Computed values

Q: What does the study of adsorption in HSE06+D4 (starting from r2SCAN's structures) give for the (110) surface of InN (F-43m) (remark: at this coverage)?
A: The adsorption energy of H by HSE06+D4 is -1.09 eV.

Q: What does GGA-PBEsol give for the (10-10) surface of Hf3Cu4Si2 (P-62m)?
A: The surface energy is 2.4 J/m².

Task: estimate the G₀W₀@r2SCAN, before the exciton result for Ca₅Ge₃O₁₁ (No. 2).
Answer: calculated band gap by G0W0, before the exciton 6.22 eV

Task: estimate the r2SCAN+rVV10 result for Ti₃PdZn₂ (No. 99).
Answer: elongation of the equilibrium shape 1.02, flatness of the equilibrium shape 1, share of the equilibrium shape on its main form of face 34 %, mean surface energy of the equilibrium shape 2.08 J/m², formation energy of a 5 nm particle -0.102 eV per atom and sphericity of the equilibrium shape 0.95

Task: estimate the r2SCAN+rVV10 result for Sc2PCl2 (P-3m1).
Answer: elongation of the equilibrium shape 1, flatness of the equilibrium shape 5.931, share of the equilibrium shape on its main form of face 73 %, mean surface energy of the equilibrium shape 0.28 J/m², formation energy of a 5 nm particle -2.082 eV per atom and sphericity of the equilibrium shape 0.57

Q: What does r²SCAN give for antiperovskite Ni₃CdN?
A: The net magnetic moment is 0.0 μB per atom.

Q: What does HSE give for MgAs₂ (No. 98)?
A: The calculated band gap is 1.5 eV.

Task: estimate the r²SCAN result for the SmNi₂Sn₂(104) surface (No. 129) (without spin polarization).
Answer: surface energy 1.2 J/m²

Q: What does HSE give for Sr₆HfO₈ (No. 225)?
A: The calculated least direct gap is 5.12 eV.

Q: What does evGW0 from r2SCAN give for rhombohedral C60 polymer (carbon)?
A: The least direct gap by evGW0 is 1.93 eV.
Experiment gives C (diamond) a smallest direct gap of 7.3 eV (E0' transition).

Task: estimate the r²SCAN result for the Ta₃GaC(010) surface (No. 63) (remark: on (010), next to Ta).
Answer: barrier to splitting adsorbed H2O in r2SCAN 0.19 eV and energy of H2O's fragments side by side in r2SCAN -2.27 eV

Q: What does r2SCAN+U give for Sc₂VO₅ (No. 1)?
A: The density is 4.16 g/cm³ and the energy above competing phases is -3 meV/atom.

Q: What does r²SCAN give for the Ti₂GaO(101̄2) surface (No. 194)?
A: The surface energy is 1.6 J/m².

Task: estimate the r²SCAN result for CdSnSbAs (No. 9).
Answer: density 5.63 g/cm³, energy above competing phases 10 meV/atom, cohesive energy 2.56 eV/atom and states at Fermi level 0.00 per eV per atom

Task: estimate the HSE result for antimonselite (antimony triselenide).
Answer: calculated least direct gap 1.44 eV
Experiment gives it a smallest direct gap of 1.22 eV.

Q: What does HSE06, with r2SCAN's spin-orbit correction give for ordered Cd₀.₇₅Zn₀.₂₅Se (No. 215) (wavelength: 450, thickness: 1000, diameter: 30, bias: 2, gap: HSE06, bands: semilocal)?
A: The calculated band gap in the photodiode is 1.58 eV.